{"compound": "Mo (110), bare", "system": "reaction Si(nPr)(OMe)3 → SiC5H13O2* + CH2O* + H* (in which further bonds part too; Si(nPr)(OMe)3 = trimethoxy(propyl)silane), 1.12 nm² surface unit cell", "method": "r²SCAN+rVV10", "remark": "this method missed its lab check on barriers", "transition-state energy (relative to the separated reactants) [eV]": -1.59, "largest barrier from a minimum on the path itself [eV]": 0.57}
{"compound": "wurtzite GaN", "space_group": "P6_3mc", "system": "H_i-H_i complex, lowest-energy configuration for each charge state", "method": "DFT-r2SCAN", "remark": "the pair may not be bound; not checked against measurements", "lowest principal value of the elastic dipole (positive if it expands the crystal) (charge +2, Fermi level at the valence band top) [eV]": 12.7, "middle principal value of the elastic dipole (positive if it expands the crystal) (charge +2, Fermi level at the valence band top) [eV]": 16.8, "highest principal value of the elastic dipole (positive if it expands the crystal) (charge +2, Fermi level at the valence band top) [eV]": 17.4}
{"compound": "GaAs (F-43m) with Se on 6.25% of the As sites (1.4×10²¹ cm⁻³)", "system": "periodic array of neutral dopants, at the undoped r2SCAN lattice, no spin-orbit coupling", "method": "TASK on r²SCAN geometries", "remark": "the same calculation in HSE06 missed its lab check; the sampled k-points may miss some valleys", "optical effective mass of the electrons [m_e]": 0.245, "unscreened plasma energy [eV]": 2.78}
{"compound": "Cl-passivated Si(110)", "system": "reaction H2(g) + Cl* → H* + HCl(g) (exchange with a surface group; the two bonds swap partners) at a surface Si atom, surface cell area 1.25 nm²", "method": "HSE06-D3(BJ)//r²SCAN+rVV10", "remark": "not checked against measurements; includes the strain of a crowded layer", "adsorption energy before reaction (negative if bound) [eV]": -0.05, "reaction energy (from the separated reactants to the separated products) [eV]": 0.32, "reaction energy (from the separated reactants to the adsorbed products, before desorption) [eV]": 0.07, "desorption energy of the gaseous product [eV]": 0.24}
{"compound": "tetragonal (P42/nmc) HfO2 with Mo on 12.5% of the cation sites and compensating vacancies on 6.25% of the cation sites", "system": "stress-free, one quasi-random Hf26Mo4O64 cell", "method": "DFT-HSE06", "remark": "the same calculation in r2SCAN+rVV10 missed its lab check; the tetragonal cell is distorted, and is tetragonal only on average", "mean static permittivity (at fixed strain)": 28.9, "lowest principal static permittivity (at fixed strain)": 18.4, "middle principal static permittivity (at fixed strain)": 29.6, "highest principal static permittivity (at fixed strain)": 38.7}
{"compound": "amorphous GaZnO_x (Ga/Zn = 1/1)", "system": "O atom (of those within 4 Å) whose 1s level changes most at interstitial H (charge -1)", "method": "HSE06 ΔSCF on r²SCAN geometries", "remark": "not checked against measurements; a learned potential made the glass; without the cell's charged background, about 0.2 eV higher per unit of positive charge; some sites include a lasting rearrangement of the glass; most sites probably have a lower form", "core-level O 1s binding-energy shift (relative to its element's mean in the defect-free film, mean over 8 sites) [eV]": -0.27, "core-level O 1s binding-energy shift (relative to its element's mean in the defect-free film, lowest of 8 sites) [eV]": -0.91, "core-level O 1s binding-energy shift (relative to its element's mean in the defect-free film, highest of 8 sites) [eV]": 0.25}
{"compound": "InGaZnO4 (amorphous, low density, 4.75 g/cm³)", "system": "O atom (neighbours Ga at 1.82 Å (which has 4 O), Ga at 1.83 Å (4 O); 3.11 Å from the defect) at an O vacancy (charge 0; the missing O was bonded to 2 In, 1 Ga and 1 Zn; nearest metals Ga at 2.0 Å, Zn at 2.5 Å, In at 2.6 Å, In at 2.9 Å and Zn at 3.3 Å)", "method": "DFT-r2SCAN", "remark": "not checked against measurements; a learned potential made the glass; with the core hole its sign may differ", "initial-state O 1s binding-energy shift (relative to its element's mean in the defect-free film) [eV]": -0.51, "initial-state O 1s binding-energy shift (relative to the same atom without the defect) [eV]": -0.50}
{"compound": "scandium-doped GaN, hexagonal BN-like polymorph with planarity enforced, 25% cation-site doping", "system": "fully relaxed Ga36Sc12N48 supercell, one special quasi-random structure", "method": "r²SCAN+rVV10", "mean Bader charge of Ga [e]": 1.68, "mean Bader charge of Sc [e]": 1.90, "mean Bader charge of N [e]": -1.74}
{"compound": "NH2 dissociation to NH + H on Ru(0001) with 5.9 preadsorbed NH per nm²", "system": "1.02 nm² surface supercell", "method": "harmonic transition-state theory on RPBE//rev-vdW-DF2", "remark": "counts from the reactant's rearranged layer", "log10 of the backward rate constant in s⁻¹ (300 °C, per site at unit coverages)": 1.2}
{"compound": "monoclinic HfO2", "space_group": "P21/c", "system": "N on O's site, charge 0, spin 1/2, on the O site with 3 Hf at a mean 2.08 Å, about C1 symmetry, nucleus: Hf with 6 O at 2.05 to 2.27 Å and 1 N at 2.11 Å, 2.11 Å from the atom with the most spin", "method": "DD-PBE0 on HSE06 geometries", "remark": "this charge is never the stable one", "net spin on the atom (in its Voronoi cell) [electrons]": 0.006}
{"compound": "amorphous SiO2", "system": "reaction Si-O + CH3OH → Si-OCH3 + H-O of one molecule with one Si-O bond, at one 1.64 Å bond picked for a low transition state, with the attacked Si bonded to 4 O, and the leaving O to 2 Si at an angle of 128° to the bond, in the product", "method": "r²SCAN+rVV10", "remark": "a learned potential made the glass", "distance from the attacked Si to the leaving O [Å]": 3.42, "distance from the attacked Si to the molecule's O [Å]": 1.63, "distance from the molecule's O to the transferred H [Å]": 1.65, "distance from the leaving O to the transferred H [Å]": 0.98}
{"compound": "an isolated pair of neutral Mn atoms", "system": "lowest electronic state found, relative to the separate atoms", "method": "scalar-relativistic LDA", "remark": "not checked against measurements", "interaction energy (0.5 Å apart) [eV]": 1066.3, "interaction energy (0.6 Å apart) [eV]": 530.9, "interaction energy (0.7 Å apart) [eV]": 280.2, "interaction energy (0.8 Å apart) [eV]": 155.9, "interaction energy (0.9 Å apart) [eV]": 88.02, "interaction energy (1 Å apart) [eV]": 48.45}
{"compound": "CH2CHCHC(ads) → CHCHCHC(ads) + H(ads) on the Rh(211) surface", "method": "harmonic transition-state theory on r²SCAN+rVV10//rev-vdW-DF2", "remark": "the same calculation in rev-vdW-DF2 missed its lab check on barriers; the slab's lower magnetic state isn't used", "log10 of the forward rate constant in s⁻¹ (200 °C)": 8.7, "log10 of the forward rate constant in s⁻¹ (300 °C)": 9.4, "log10 of the forward rate constant in s⁻¹ (400 °C)": 9.9, "log10 of the backward rate constant in s⁻¹ (300 °C, per site at unit coverages)": 7.2}
{"compound": "amorphous In2O3", "system": "O atom (bonded to 4 In; 3.12 Å from the defect) at interstitial H (charge -1; as a hydroxyl; nearest metals In at 2.6 Å, In at 2.7 Å, In at 2.8 Å, In at 2.9 Å and In at 2.9 Å)", "method": "LAK on r²SCAN geometries", "remark": "such values missed their lab check; a learned potential made the glass; it may ionize in a larger cell; metals trap two of the electrons, and in HSE06 such forms are almost never as stable as charge +1; includes a lasting rearrangement of the glass", "quadrupole coupling C_Q of ¹⁷O [MHz]": 2.13}
{"compound": "zinc-blende InP", "space_group": "F-43m", "system": "P_i, charge -1, atom: P with 1 P at 2.18 Å and 2 In at 2.46 to 2.50 Å, part of the defect", "method": "HSE06 ΔSCF on r²SCAN geometries", "remark": "such values missed their lab check, which had only other elements; one k-point can split like atoms by about 0.3 eV", "core-level P 2p binding-energy shift (relative to the perfect crystal) [eV]": -1.13}
{"compound": "orthorhombic Al3Ni5", "space_group": "Cmmm", "system": "Al_Ni, the 2a Ni site, with the a axis shorter than b", "method": "PBEsol + defect scattering theory", "remark": "not checked against measurements", "residual resistivity in the dilute limit (averaged over directions) [μΩ cm per at.%]": 22.1}
{"compound": "organosilicate glass (SiCOH) in porous form (methyl:Si = 2:3, cell formula Si27C18O45H54)", "system": "reaction Si-O + H2O → Si-OH + H-O of one molecule with one Si-O bond, pre-reaction complex at one 1.61 Å bond chosen for a low-energy transition state, attacked Si bonded to 4 O, leaving O bonded to 2 Si, Si–O–Si angle 133°", "method": "r²SCAN+rVV10", "remark": "the glass is a bond-switching model", "distance from the attacked Si to the leaving O [Å]": 1.62, "distance from the attacked Si to the molecule's O [Å]": 3.99, "distance from the molecule's O to the transferred H [Å]": 0.97, "distance from the leaving O to the transferred H [Å]": 2.14}
{"compound": "non-crystalline In–Ga–Zn oxide with [In]:[Ga]:[Zn] = 10:1:1", "system": "O atom (bonded to 2 In and 2 Zn; 3.31 Å from the defect) at an O vacancy (charge +2; the missing O was bonded to 2 In and 1 Zn; nearest metals In at 2.1 Å, Zn at 2.2 Å, In at 2.6 Å, In at 3.3 Å and In at 3.4 Å)", "method": "DFT-r2SCAN", "remark": "such values missed their lab check; a learned potential made the glass", "quadrupole coupling C_Q of ¹⁷O [MHz]": 1.64, "field-gradient asymmetry η": 0.10}
{"compound": "gas-phase reaction Ge(SiMe3)Cl3 → GeCl3 + SiMe3", "method": "a collision-limit estimate on PBE0-D3(BJ)", "remark": "not checked against measurements", "log10 of an upper bound on the high-pressure rate constant in s⁻¹ (200 °C)": -15.8, "log10 of an upper bound on the high-pressure rate constant in s⁻¹ (300 °C)": -9.6, "log10 of an upper bound on the high-pressure rate constant in s⁻¹ (400 °C)": -5.3}
{"compound": "alpha-Si3N4", "space_group": "P31c", "system": "Mn on Si's site, on the 6c site with 4 N neighbours at a mean 1.74 Å", "method": "DFT-HSE06", "distance from the Mn atom to its nearest neighbour, N (charge +1) [Å]": 1.75, "displacement of the Mn atom from the lattice site (charge +1) [Å]": 0.14, "distance from the Mn atom to its nearest neighbour, N (charge 0) [Å]": 1.77, "displacement of the Mn atom from the lattice site (charge 0) [Å]": 0.14, "distance from the Mn atom to its nearest neighbour, N (charge -1) [Å]": 1.85, "displacement of the Mn atom from the lattice site (charge -1) [Å]": 0.08}
{"compound": "breaking of the Ge-O bond in a cluster model of GeO2, Ge(OH)F2-OGe(OH)3, on reaction with F⁻ in the aqueous phase", "system": "associative pathway, 3 additional explicit waters, etchant concentration 1 mol/L", "method": "PBE0-D3(BJ)/SMD//B3LYP-D4", "remark": "this method missed its lab check", "Gibbs energy barrier at 25 °C (largest rise from the reactants or any minimum reached first) [kJ/mol]": 25.7, "log10 of the Eyring rate per bond in s⁻¹ (25 °C, 1 mol/L of etchant)": 8.3}
{"compound": "gas-phase reaction YCp2(SiMe3) → YCp2 + SiMe3", "method": "ωB97M-V//PBE0-D3(BJ)", "remark": "not checked against measurements", "bond dissociation enthalpy at 298 K [kJ/mol]": 259.3, "Gibbs energy of reaction at 298 K and 1 bar [kJ/mol]": 209, "Gibbs energy of reaction at 500 K and 1 bar [kJ/mol]": 172, "Gibbs energy of reaction at 700 K and 1 bar [kJ/mol]": 136}
{"compound": "amorphous InZnO_x (In/Zn = 1/5)", "system": "O atom (bonded to 4 Zn; 3.40 Å from the defect) at an O vacancy (charge +2; the missing O was bonded to 4 Zn; nearest metals Zn at 2.1 Å, Zn at 2.5 Å, Zn at 2.6 Å, Zn at 2.7 Å and Zn at 3.7 Å)", "method": "HSE06 on r²SCAN geometries", "remark": "such values missed their lab check; a learned potential made the glass; includes a lasting rearrangement of the glass", "quadrupole coupling C_Q of ¹⁷O [MHz]": -2.64}
{"compound": "gas-phase DEA reaction MoOBr2 + e⁻ → MoBr2 + O⁻", "method": "PBE0-D3(BJ)//ωB97X-D3(BJ)", "remark": "not checked against measurements", "thermochemical threshold energy at 0 K [eV]": 5.05}
{"compound": "[RuF2(OH)4]2− in water", "system": "octahedral triplet, two unpaired electrons", "method": "B3LYP-D4/C-PCM with no outer waters", "O-H bond length of the most positive H [Å]": 0.970, "zero-point energy [kJ/mol]": 147.3, "coordination number of Ru": 6}
{"compound": "free pair of neutral tellurium and cesium atoms", "system": "lowest-lying state found, measured from the free-atom dissociation limit", "method": "scalar-relativistic LDA", "remark": "not checked against measurements", "interaction energy (1.4 Å apart) [eV]": 75.91, "interaction energy (1.5 Å apart) [eV]": 53.21, "interaction energy (1.6 Å apart) [eV]": 37.05, "interaction energy (1.8 Å apart) [eV]": 17.69, "interaction energy (2 Å apart) [eV]": 7.760, "interaction energy (2.2 Å apart) [eV]": 2.454}
{"compound": "wurtzite Al0.75Sc0.25N co-doped with Hf on 4.17% of cation sites and C on 4.17% of anion sites", "system": "fully relaxed Al34Sc12Hf2C2N46 supercell, one special quasi-random structure", "method": "r²SCAN+rVV10", "static permittivity perpendicular to c (at fixed strain)": 9.35, "static permittivity along c (at fixed strain)": 13.63}
{"compound": "non-crystalline In–Ga–Zn oxide with [In]:[Ga]:[Zn] = 3:2:1", "system": "In atom (bonded to 5 O and 1 H; to 5 O without the defect; 1.97 Å from the defect) at an O vacancy holding one H (charge +1; as H on metal; the missing O was bonded to 2 In and 2 Ga; nearest metals Ga at 2.1 Å, In at 2.2 Å, In at 2.2 Å, Ga at 2.4 Å and In at 3.5 Å)", "method": "DFT-r2SCAN", "remark": "not checked against measurements; a learned potential made the glass; without the cell's charged background, about 0.2 eV higher per unit of positive charge; with the core hole its sign may differ", "initial-state In 1s binding-energy shift (relative to its element's mean in the defect-free film) [eV]": 0.38, "initial-state In 1s binding-energy shift (relative to the same atom without the defect) [eV]": 0.41}
{"compound": "cubic Ta", "space_group": "Im-3m", "system": "vacancy-mediated Si diffusion on the Ta sublattice, path: the lowest for long-range travel", "method": "DFT-PBEsol", "remark": "a rival form or path lies close; this method missed its lab check", "migration volume (positive if pressure raises the barrier) [Å³]": 0.5, "slope of the migration barrier with tensile biaxial strain in the (110) plane (minimum over orientations) [meV/%]": -51, "slope of the migration barrier with tensile biaxial strain in the (110) plane (maximum over orientations) [meV/%]": 47, "slope of the migration barrier with tensile strain under uniaxial stress along [100] (minimum over orientations) [meV/%]": -5, "slope of the migration barrier with tensile strain under uniaxial stress along [100] (maximum over orientations) [meV/%]": 4}
{"compound": "reaction N2* → 2 N* on Ni/Si-terminated NiSi(010) (axes b < a < c)", "method": "RPBE//rev-vdW-DF2", "remark": "a much lower path may exist", "activation barrier from the adsorbed reactant [eV]": 1.92, "energy of the transition state relative to the gas-phase reactant [eV]": 1.96}
{"compound": "gaseous (CF3)2CCN", "method": "ωB97M-V//ωB97X-D3(BJ)", "remark": "not checked against measurements", "adiabatic ionization energy [eV]": 10.94}
{"compound": "an isolated pair of neutral B and Bi atoms", "system": "lowest electronic state found, spin-unrestricted", "method": "scalar-relativistic r²SCAN", "expectation value of S² (0.5 Å apart)": 0.00, "expectation value of S² (0.6 Å apart)": 0.00, "expectation value of S² (0.7 Å apart)": 0.00, "expectation value of S² (0.8 Å apart)": 0.00, "expectation value of S² (0.9 Å apart)": 0.00, "expectation value of S² (1 Å apart)": 0.00}